DFT results

We ran r2SCAN on substitutional Ir on the Si site in a-N57.14Si42.86 (site-to-site average) (remark: the same calculation in HSE06 failed its lab check in oxides; a learned potential made the glass) and found that its E(+/0) - E_VBM is 0.38 eV, its E(0/-) - E_VBM is 1.17 eV, its E(-/2-) - E_VBM is 2.25 eV, its E(2-/3-) - E_VBM is 2.62 eV and its E(-/3-) - E_VBM is 2.44 eV.